Calculated properties

transition-state theory on rev-vdW-DF2//r2SCAN+rVV10 predicts that MoOCl4 adsorbed on clean C54-TiSi2(001) (1.57 nm² cell) (remark: not checked against measurements; a lower, reacted state exists; the slab has a lower form) has an Arrhenius activation energy of molecular desorption at 250 °C of 6.25 eV, a log10 of the molecular desorption rate constant in s⁻¹ at 150 °C of -55.9, a log10 of the molecular desorption rate constant in s⁻¹ at 250 °C of -41.6, a log10 of the molecular desorption rate constant in s⁻¹ at 350 °C of -31.9 and a log10 of the molecular desorption rate constant in s⁻¹ at 450 °C of -25.0.

transition-state theory on r2SCAN+rVV10 gives methanesulfonic acid adsorbed on amorphous HfO2 with 6.7 OH per nm² (1.19 nm² cell) (remark: not checked against measurements; one patch of a glass that a learned potential made) an Arrhenius activation energy of molecular desorption at 250 °C of 1.15 eV, a base-10 logarithm of the Arrhenius A factor for non-dissociative desorption in s⁻¹ at 250 °C of 17.8, a log10 of the molecular desorption rate constant in s⁻¹ at 150 °C of 4.2, a log10 of the molecular desorption rate constant in s⁻¹ at 250 °C of 6.8, a log10 of the molecular desorption rate constant in s⁻¹ at 350 °C of 8.6 and a log10 of the molecular desorption rate constant in s⁻¹ at 450 °C of 9.8.

scalar-relativistic r2SCAN gives the isolated neutral Ne–Sr diatomic system (lowest electronic state found) a highest occupied molecular orbital energy at a separation of 0.2 Å of -4.38 eV, a highest occupied molecular orbital energy at a separation of 0.25 Å of -3.62 eV, a highest occupied molecular orbital energy at a separation of 0.3 Å of -4.73 eV, a highest occupied molecular orbital energy at a separation of 0.35 Å of -5.07 eV, a highest occupied molecular orbital energy at a separation of 0.4 Å of -4.75 eV and a highest occupied molecular orbital energy at a separation of 0.45 Å of -4.49 eV.

HSE06-D3(BJ)//r2SCAN+rVV10 gives the reaction Hf-O-H* + HfCl4 → Hf-O-HfCl3* + HCl (next cycle's ligand exchange; following O-H* + HfCl4 → O-HfCl3* + HCl and then O-HfCl3* + H2O → O-HfCl2(OH)* + HCl and then O-HfCl2(OH)* + H2O → O-HfCl(OH)2* + HCl and then O-HfCl(OH)2* + H2O → O-Hf(OH)3* + HCl; the grafted Hf is bonded to one O and one OH of the surface) on α-cristobalite SiO2(101) surface with a single-silanol density of 4.9 nm⁻² (1.63 nm² cell) (remark: not checked against measurements) a reactant adsorption energy (negative if bound) of -2.00 eV, a reaction energy from separated reactants to separated products of -0.76 eV, a reaction energy excluding product desorption (separated reactants to adsorbed products) of -0.81 eV and an energy of desorption of the gaseous product of 0.05 eV.

LDA gives a stack of MoS2, WS2 and WS2 (bottom to top) in AbA CaC BcB stacking (sites lettered from the bottom, anions in capitals, strained to a common lattice) (remark: not checked against measurements; the LDA lacks long-range dispersion) a binding energy per interface between layers of 12.27 meV/Å^2.

r2SCAN with semicore states gives an In atom (bonded to 5 O at 2.04 to 2.33 Å) in amorphous In-Ga-Zn oxide (In:Ga:Zn = 3:1:2) (defect-free, quenched sample 3) (remark: such values missed their lab check, which had only other elements; a learned potential made the glass) a ¹¹⁵In nuclear quadrupole coupling constant (C_Q) of -310 MHz.

r2SCAN-D4//ωB97X-D3(BJ) predicts that the gas-phase dissociative ionization e⁻ + SiF3(NEtMe) → SiF2(NEtMe) + F⁺ + 2 e⁻ (remark: not checked against measurements) has a 0 K thermochemical threshold energy of 24.32 eV.

HSE06 (partly with r2SCAN force constants) + T-matrix and Boltzmann transport gives In_Si in β-silicon nitride (charge -3, In relaxed off the site, like an interstitial beside a vacancy, no free-carrier scattering, 1e20 defects/cm³, averaged over directions) (remark: the same calculation in r2SCAN missed its lab check on dopants that give free carriers; the defect's scattering is probably a little low; this method makes the pure crystal's conductivity far too high) a phonon thermal conductivity at 300 K with mean free paths limited to 20 nm by boundary scattering of 15.3 W m-1 K-1, a phonon thermal conductivity at 300 K with mean free paths limited to 100 nm by boundary scattering of 26.1 W m-1 K-1 and a phonon thermal conductivity at 300 K with mean free paths limited to 1000 nm by boundary scattering of 38.6 W m-1 K-1.

ωB97M-V//ωB97X-D3(BJ) gives Ni(CO)(N2)⁺ → Ni(N2)⁺ + CO (gas phase) (remark: not checked against measurements; unsure, as CCSD(T) disagrees; the double hybrid and the other functionals disagree) a dissociation energy at 0 K of 1.68 eV.

RPBE-D3//r2SCAN+rVV10 predicts that Ta(NMe2)5 adsorbed on Si(100)-(2×1), with one NH2 and one H on each dimer, and every NH2 on the same side of the row (coverage 0.85 per nm², intact) (remark: not checked against measurements) has a binding energy to the surface (negative if bound) of -0.66 eV.

B3LYP-D4/C-PCM gives the 2nd TS of Ga-As scission in GaAs wet etching (etchant H3PO4, water solvent, cluster model Ga(OH)2(H2O)-AsH2) (4 further explicit waters, etchant at 1 mol/L, a path on which the metal first binds the new group; at this point: 2 H transfers) an interatomic distance r(Ga-As) for the bond to the departing group of 2.421 Å and an abs(ν_imag) of 994 cm^-1.

RPBE predicts that C substituting for Si at the coincidence interface of tetragonal MoSi2(110) with Si-terminated 3C-SiC(111) (one solute atom per 0.71 nm², matched at 4:9 surface cells, rotated by 0.1°, SiC strained by -2% and -2.3%) (remark: the same calculation in r2SCAN missed its lab check; an idealized interface, with no sites tried inside the SiC; a lower, rearranged form isn't counted; includes a transfer of charge that parted faces wouldn't have) has a Rice-Wang ΔW_sep per solute, solute retained on the cleaved SiC surface (< 0 embrittling) of -0.38 eV.

ωB97M-V/SMD//B3LYP-D4 predicts that the first intermediate in the aqueous cleavage of the Si-N bond of Si(NH2)(OH)2-NHSiH3 (a cluster model of silicon nitride) by acid hydrolysis with H3O⁺ (3 further explicit waters, etchant at 1 mol/L, associative path; at this point: adduct) has a Wiberg bond index (WBI) for the Si-N bond to the departing group of 0.74, an IAO net charge q(Si) of the central atom of 1.82 e and an IAO partial charge of the leaving nitrogen atom of -1.18 e.

r2SCAN predicts that a hydroxyl's H at an O vacancy holding two H (charge +2) in amorphous InGaZnO4 of low density (5.24 g/cm³) (remark: such values missed their lab check, which had only other elements; a learned potential made the glass; some sites include a lasting rearrangement of the glass) has an avg. absolute ²H QCC (C_Q, 8 sites) of 0.263 MHz, a ²H C_Q magnitude (min. of 8 sites) of 0.180 MHz, a highest absolute value of C_Q(²H) across 8 sites of 0.310 MHz and a 1σ spread in the magnitude of C_Q(²H) across 8 sites of 0.045 MHz.

CCSD(T)//PBE0-D3(BJ) predicts that the gas-phase reaction MoO2F → MoO2 + F (remark: a large T1 diagnostic) has a reaction enthalpy ΔrH at T = 298 K of 566.6 kJ/mol.

PBE0-D3(BJ)//ωB97X-D3(BJ) gives the gas-phase dissociative electron attachment e⁻ + Zr(OMe)4(NH3) → Zr(OMe)4⁻ + NH3 (remark: not checked against measurements) a 0 K thermochemical threshold energy of 0.99 eV.